- Ta3Fe2Cu [P4/mmm]: MACE-MPA-0 (machine-learned potential) average volume per atom 14.6 Å³ per atom
- Pt3Cu2 [No. 166], at 10 GPa: r²SCAN average volume per atom 13.4 Å³ per atom
- Hf2WSi3C6 [No. 156]: PBEsol average volume per atom 12.4 Å³ per atom
- Y2ScInN4 [C2/m]: PET-OMat-S+D3(BJ) (machine-learned potential) average volume per atom 13.2 Å³ per atom
- In3Ga3NP4As [P1], +1.5% biaxial strain in the (010) plane: HSE06 average volume per atom 21.8 Å³ per atom
- Mg2NiGaO6 [R3], +1% biaxial strain in the (0001) plane: r²SCAN average volume per atom 9.6 Å³ per atom
- ordered Hf0.5Ti0.5O2 [No. 7]: SevenNet-0 (machine-learned potential) average volume per atom 11.0 Å³ per atom
- La6Co2Ni [P-31m]: HISS average volume per atom 32.7 Å³ per atom